Calculated properties

[mBJ] Al6PSb5 (Pm): mean electron mass = 0.25 electron masses
[r2SCAN+rVV10] GaInTe2 (P63mc), free-standing 2D crystal, 2L (remark: doubtful): ionization potential = 5.1 eV
[SCAN] B20 NiSi, Al replacing Ni, 12.5% Al doping: density of states within about 0.4 eV of the Fermi level = 0.406 states/eV per atom
[PBE0@PBE] Ge3Si3N8 (Pm): calculated widest gap near the Fermi level = 5.601 eV, calculated gap between filled and empty levels = 5.601 eV